Calculated properties

Hf5Te4 in I4/m, dilute Cr solute
functional: r2SCAN
remark: it replaces Hf
heat of solution ΔH_sol at the solubility limit: 1.09 eV
volume change: -0.4 Å³ per solute atom
μ_solute: 3.6 Bohr magnetons

Fe3Ge in Pm-3m, dilute P solute
functional: r2SCAN
remark: it replaces Ge
heat of solution ΔH_sol at the solubility limit: 0.43 eV
volume change: -1.7 Å³ per solute atom

D88 Ti5Si3, isolated Sb solute atom
functional: r2SCAN
remark: it replaces Si
heat of solution ΔH_sol at the solubility limit: 0.50 eV
volume change: 8.8 Å³ per solute atom

TaW in Pm-3m, dilute Ga solute
functional: r2SCAN
remark: it replaces W
heat of solution ΔH_sol at the solubility limit: 0.53 eV
volume change: -0.1 Å³ per solute atom

Nb2CS MAX phase in P63/mmc, dilute C-site O
functional: r2SCAN
heat of solution ΔH_sol at the solubility limit: 1.70 eV
volume change: 0.6 Å³ per solute atom

hexagonal Mn3Ge in P63/mmc, dilute C solute on Ge's site
functional: r2SCAN
heat of solution ΔH_sol at the solubility limit: 2.44 eV
volume change: 4.2 Å³ per solute atom
μ_solute: 0.2 Bohr magnetons

hexagonal Y3Mg7Ru in P63/mmc, isolated Al solute atom
functional: r2SCAN
remark: it replaces Mg
heat of solution ΔH_sol at the solubility limit: 0.61 eV
volume change: -8.7 Å³ per solute atom

triclinic ordered TiGe0.25Si1.75 in P-1, isolated Ru solute atom
functional: r2SCAN
remark: it replaces Si
heat of solution ΔH_sol at the solubility limit: 1.55 eV
volume change: 2.1 Å³ per solute atom